DFT results

Task: estimate the LDA result for MgInGaO4 (Imma) (remark: doubtful: it includes the strain energy of another functional's geometry).
Answer: energy of mixing from MgGa2O4 and MgIn2O4 in the Fd-3m structure 29.36 meV/atom